Computed values

crystal & system & method & remark & segregation energy E$_{seg}$ relative to the centre of the film (negative if favourable) [eV per La] \\
\hline
a free-standing (001) film of 6 cation layers cut from polar orthorhombic (Pca21) HfO2 & polar axis c, 1×2 cell, with 2 × (OH⁻ added on the positive face and H⁺ added on the negative face), doped with 2 La for Hf and 1 O vacancy per 52 Å² cell, dopants in the outermost cation layer at the polarization's negative face & r²SCAN on r²SCAN+rVV10 geometries & the same calculation in r2SCAN+rVV10 missed its lab check; includes a lasting rearrangement of the host; the doped film is only metastable with the dopants in the middle & -1.027 \\
unsupported 6-cation-layer Hf$_{0.5}$Zr$_{0.5}$O$_2$ ($\bar{1}$11) slab cleaved from the monoclinic P21/c phase & Hf and Zr in alternate planes, bare, doped with 1 La for Hf and 1 interstitial H per 44 Å² cell, dopants in the outermost cation layer & one-shot HSE06 on r²SCAN+rVV10 orbitals and geometries & the same calculation in r2SCAN+rVV10 missed its lab check & -2.749 \\